DFT results

With PBE, we obtain for a sheet of ordered InCl$_{0.5}$Br$_{0.5}$ an electron band mass of 0.32 mₑ.